[HSE06+SOC] SrThBr6 (Pmma), electron transport: Seebeck coefficient at 600 K (doping 1e+18 per cm³) = -645 μV/K, Seebeck coefficient at 600 K (doping 1e+19 per cm³) = -447 μV/K, Seebeck coefficient at 600 K (doping 1e+20 per cm³) = -252 μV/K, Seebeck coefficient at 600 K (doping 1e+21 per cm³) = -76 μV/K